crystal; space group; system; method; lattice strain Δd/d_0 of the (110) planes [%]
Ti₂SnZrPb₂Sr₂O₁₂; I4mm; (110)-plane biaxial strain: -3%; GGA-PBEsol; 2.161
CdMgZn2Se4; P-42m; +1.6% biaxial strain in the (110) plane; GGA-PBE; -1.228